{"formula": "MgPb₃S₃Se", "sg": "P1, triclinic", "case": "point defect Va_Pb⁰ (site 1 of 3), 32-atom cell, from the pure elements", "xc": "PET-MAD-S 1.6 (machine-learned potential)", "formation energy E_f [eV]": 1.86}
{"formula": "Mo₄Nb", "sg": "I4/m, tetragonal", "case": "(100) surface, 10.6 Å film", "xc": "SCAN+rVV10", "vacuum work function [eV]": 4.28}
{"formula": "AlCoTi", "sg": "I4mm, tetragonal", "case": "point defect Zr_Ti, 1 in 9", "xc": "r²SCAN", "near-Fermi-level density of states (DOS, window half-width ≈ 0.4 eV) [states/eV per atom]": 0.891}
{"formula": "NiPt₂W", "sg": "I4/mmm, tetragonal", "xc": "EAM (force field)", "cell volume per atom [Å3/atom]": 14.5}
{"formula": "Mg2Pb3Se3Te2", "sg": "Imm2", "xc": "r2SCAN0", "median energy of optical transitions [eV]": 4.112}
{"formula": "C₇Ta₄Zr₃", "sg": "C2/m, monoclinic", "xc": "r²SCAN", "a [Å]": 5.585, "b lattice parameter [Å]": 3.224, "cell length c [Å]": 18.55}
{"formula": "AgPdY₂", "sg": "P4/mmm, tetragonal", "case": "point defect Yᵢ⁰, 32-atom cell", "xc": "GGA-PBEsol", "near-Fermi-level density of states (DOS, window half-width ≈ 0.4 eV) [states/eV per atom]": 0.733}
{"formula": "C₃Hf₂Zr₂", "sg": "P1̄, triclinic", "xc": "r2SCAN+rVV10", "near-Fermi-level density of states (DOS, window half-width ≈ 0.4 eV) [states/eV per atom]": 0.315}
{"formula": "Co₂MnNi₂Pt₃", "sg": "Cm, monoclinic", "xc": "r²SCAN", "near-Fermi-level density of states (DOS, window half-width ≈ 0.4 eV) [states/eV per atom]": 0.758, "near-E_F spin polarization [%]": -55.74, "maximum local spin moment [μ_B]": 3.871, "mixing enthalpy with respect to Fmm2 MnCo₂Ni₅ and Fmm2 MnCo₂Pt₅ [meV atom⁻¹]": -30.62}
{"formula": "GaMnSn", "case": "(001)-cut slab, about 12 Å thick", "xc": "TASK", "near-Fermi-level density of states (DOS, window half-width ≈ 0.2 eV) [states/eV per atom]": 0.401, "near-E_F spin polarization [%]": -31.48, "maximum local spin moment [μ_B]": 3.679}
{"formula": "Hg₂STe₂Zn", "sg": "I4̄m2, tetragonal", "case": "(100) surface, 8.7 Å film", "xc": "HSE", "ionisation energy [eV]": 5.51}
{"formula": "Hf3AlN", "sg": "Cmcm", "case": "F substituting for N, 1 in 6", "xc": "GGA-PBEsol", "substitution energy [eV]": 1.20}
{"formula": "Ga₂MoNi₉", "sg": "P4/mmm, tetragonal", "case": "point defect Va_Ga⁰, 48-atom cell", "xc": "HSE", "near-Fermi-level density of states (DOS, window half-width ≈ 0.4 eV) [states/eV per atom]": 0.481}
{"formula": "Hg₃Se₂Te", "sg": "Pmm2, orthorhombic", "case": "point defect In_Hg (site 4 of 4), 1 in 12", "xc": "r²SCAN", "remark": "doubtful", "substitution energy [eV]": -0.63}
{"formula": "F₆RhSr", "sg": "R3̄m, rhombohedral", "case": "(112̄0) surface, 7.2 Å film", "xc": "r2SCAN+D3(BJ)", "magnetic moment [Bohr magnetons per atom]": 0.12}
{"formula": "Ti3V2C5", "case": "(010) film, about 8 Å thick, with Ta for the outermost Ti", "xc": "HSE", "vacuum work function [eV]": 3.63}